1. C₈H₂₄Br₃N₄O₄Pd in C2: r²SCAN+rVV10 mean Bader charge (N) -1.07 e, mean Bader charge (H) 0.27 e, mean Bader charge (Pd) 0.93 e, mean Bader charge (C) 0.41 e, mean Bader charge (O) -1.16 e, mean Bader charge (Br) -0.62 e
2. Zr₄CS₅ in C2/m: r²SCAN mean Bader charge (Zr) 2.01 e, mean Bader charge (C) -2.19 e, mean Bader charge (S) -1.17 e
3. Hg₃Te₂Se in Imm2: r²SCAN+rVV10 mean Bader charge (Hg) 0.25 e, mean Bader charge (Te) -0.16 e, mean Bader charge (Se) -0.44 e
4. AgHfSc in Cmcm: r²SCAN mean Bader charge (Sc) 1.41 e, mean Bader charge (Hf) -0.12 e, mean Bader charge (Ag) -1.29 e
5. Ti₂ZrScAs₂ in I4mm: r²SCAN mean Bader charge (Sc) 1.47 e, mean Bader charge (Zr) 1.19 e, mean Bader charge (Ti) 0.68 e, mean Bader charge (As) -2.01 e
6. double perovskite NdSr₂SbO₆: r²SCAN mean Bader charge (Sr) 1.62 e, mean Bader charge (Nd) 2.18 e, mean Bader charge (Sb) 3.04 e, mean Bader charge (O) -1.41 e
7. AgKF₄ in I4/mcm: r²SCAN mean Bader charge (K) 0.91 e, mean Bader charge (Ag) 1.53 e, mean Bader charge (F) -0.61 e
8. Mn2Co in Imma: r²SCAN mean Bader charge (Mn) 0.22 e, mean Bader charge (Co) -0.45 e
9. InTlRb₂Cl₆ in P2₁/c: r²SCAN+rVV10 mean Bader charge (Rb) 0.88 e, mean Bader charge (Tl) 0.75 e, mean Bader charge (In) 1.74 e, mean Bader charge (Cl) -0.71 e
10. AlBiBa₂O₆ in R3̄m: r²SCAN mean Bader charge (Ba) 1.61 e, mean Bader charge (Bi) 2.54 e, mean Bader charge (Al) 2.58 e, mean Bader charge (O) -1.39 e
11. C₆H₄ClN₃O₄ in P2₁: r²SCAN+rVV10 mean Bader charge (C) 0.24 e, mean Bader charge (H) 0.34 e, mean Bader charge (O) -0.50 e, mean Bader charge (N) -0.21 e, mean Bader charge (Cl) -0.18 e
12. PdCu5Al2 in Pbam: r²SCAN mean Bader charge (Pd) -1.31 e, mean Bader charge (Cu) -0.40 e, mean Bader charge (Al) 1.65 e
13. C₁₂H₈N₆ in P2₁/c: r²SCAN+rVV10 mean Bader charge (C) 0.34 e, mean Bader charge (H) 0.10 e, mean Bader charge (N) -0.82 e
14. Ac₂LaCs₃S₆ in C2/m: r²SCAN+rVV10 mean Bader charge (Cs) 0.79 e, mean Bader charge (La) 1.94 e, mean Bader charge (Ac) 2.07 e, mean Bader charge (S) -1.41 e
15. σ-PtNb₂: r²SCAN mean Bader charge (Nb) 0.80 e, mean Bader charge (Pt) -1.60 e
16. WN in Cm: r²SCAN mean Bader charge (W) 1.47 e, mean Bader charge (N) -1.47 e
17. Rh₂RuLa₄ in C2/m: r²SCAN mean Bader charge (La) 1.13 e, mean Bader charge (Ru) -1.52 e, mean Bader charge (Rh) -1.49 e
18. RuV₂ in I4/mmm: r²SCAN mean Bader charge (V) 0.63 e, mean Bader charge (Ru) -1.25 e
19. AgBiSeF2 in Cmcm: r²SCAN mean Bader charge (Ag) 0.31 e, mean Bader charge (Bi) 1.89 e, mean Bader charge (Se) -0.62 e, mean Bader charge (F) -0.79 e
20. ZnLa₂Sr in P4/mmm: r²SCAN mean Bader charge (Sr) 0.95 e, mean Bader charge (La) 0.28 e, mean Bader charge (Zn) -1.51 e
21. Na3TcCl7 in Cm: r²SCAN+rVV10 mean Bader charge (Na) 0.89 e, mean Bader charge (Tc) 1.73 e, mean Bader charge (Cl) -0.63 e
22. AlCu₃Y₄ in Pmm2: r²SCAN mean Bader charge (Y) 1.47 e, mean Bader charge (Cu) -1.58 e, mean Bader charge (Al) -1.13 e
23. YPS₄ in C2/m: r²SCAN+rVV10 mean Bader charge (Y) 2.05 e, mean Bader charge (P) 1.59 e, mean Bader charge (S) -0.91 e
24. Zn₂HgRb₃F₉ in P3̄m1: r²SCAN mean Bader charge (Rb) 0.91 e, mean Bader charge (Hg) 1.31 e, mean Bader charge (Zn) 1.52 e, mean Bader charge (F) -0.78 e
25. Sr(OH)Br·4H₂O in P1̄: r²SCAN+rVV10 mean Bader charge (Sr) 1.69 e, mean Bader charge (O) -1.28 e, mean Bader charge (H) 0.61 e, mean Bader charge (Br) -0.76 e
26. NbMnTe₂ in Cmce: r²SCAN+rVV10 mean Bader charge (Mn) 0.46 e, mean Bader charge (Nb) 0.91 e, mean Bader charge (Te) -0.68 e
27. PuLa₃K₄Te₈ in R3̄m: r²SCAN+rVV10 mean Bader charge (K) 0.80 e, mean Bader charge (La) 1.76 e, mean Bader charge (Pu) 1.64 e, mean Bader charge (Te) -1.26 e
28. CuSc₃Se in C2/m: r²SCAN mean Bader charge (Sc) 1.10 e, mean Bader charge (Cu) -1.69 e, mean Bader charge (Se) -1.61 e
29. YIr5Si2 in Immm: r²SCAN mean Bader charge (Y) 1.87 e, mean Bader charge (Ir) -1.01 e, mean Bader charge (Si) 1.59 e
30. PtCr2O8 in C2/m: r²SCAN+rVV10 mean Bader charge (Pt) 1.87 e, mean Bader charge (Cr) 2.18 e, mean Bader charge (O) -0.78 e
31. Al₇Fe₅Zr in Imm2: r²SCAN mean Bader charge (Zr) 1.42 e, mean Bader charge (Fe) -1.60 e, mean Bader charge (Al) 0.94 e
32. rock-salt HgTe in Fm3̄m: r²SCAN+rVV10 mean Bader charge (Hg) 0.15 e, mean Bader charge (Te) -0.15 e